- gas-phase reaction Mo(nPr)F5 → MoF5 + nPr: r2SCAN-D4//PBE0-D3(BJ) bond dissociation enthalpy at 298 K 123.7 kJ/mol
- β-Ga2O3 (space group C2/m, no. 12), Fe dopant on a Ga site, lowest formation energy configuration for each q: HSE06 (remark: not checked against measurements) relaxation volume (charge -1, Fermi level at the valence band top) 5.2 Å³, relaxation volume (charge -1, Fermi level at the conduction band bottom) -2.2 Å³
- polar orthorhombic (Pca21) HfO2 with Si on 12.5% of the cation sites, with the dopants filling adjacent cation planes in turn, normal to the polar phase's a axis, stress-free, Hf28Si4O64 cell: r2SCAN+rVV10 mean Bader charge of Si 3.30 e, mean Bader charge of Hf 2.73 e, mean Bader charge of O -1.40 e
- transition state of the gas-phase reaction RuCp2 + Si(CH3)(OSiH3)3 → Ru(CH3)Cp + Si(OSiH3)3(cyclo[CHCHCHCHCH]), singlet path; second reactant: a molecular model of a methyl; surface modeled: a low-k organosilicate: ωB97X-D3(BJ) (remark: another of the model's groups binds in the highest saddle, which may lie too low) Si-C distance (forming bond) 1.90 Å, Si-C Mayer bond order (forming bond) 1.00
- polar orthorhombic (space group No. 29) ZrO2 with Ce on 6.25% of cation sites, the dopants arranged to fill adjacent cation planes normal to c in turn, stress-free Zr30Ce2O64 supercell, uniform ferroelectric switching through the tetragonal phase: HSE06 on r2SCAN+rVV10 geometries computed band gap (at the transition state) 4.05 eV
- the reaction Ti(N(CH3)2)2Cl2* + AlH(CH3)2* → Ti(N(CH3)2)2Cl* + AlH(CH3)2Cl* on Al-terminated γ-TiAl(110): harmonic transition-state theory on r2SCAN+rVV10//rev-vdW-DF2 (remark: the same calculation in rev-vdW-DF2 missed its lab check on barriers; a bond is so stretched that an adsorbate may be little more than its pieces; the saddle is only one stage's, and another may be higher; DFT didn't follow the whole path; the slab's lower magnetic state isn't used) log10 of the backward rate constant in s⁻¹ (300 °C, per site at unit coverages) 3.9
- I⁻ formation from gaseous HfOI by electron-induced ion-pair dissociation, leaving HfO⁺: CCSD(T)//ωB97X-D3(BJ) (remark: not checked against measurements) thermochemical threshold energy at 0 K 7.54 eV
- CsCl-type LuCd (space group Pm-3m), r2SCAN structure: HSE06 + Boltzmann transport with a constant mean free path (remark: the same calculation in r2SCAN missed its lab check; the mean Hall coefficient's sign depends on the scattering that is assumed) ordinary weak-field Hall coefficient at 295 K (negative if electron-like) 1.24 ×10⁻¹⁰ m³/C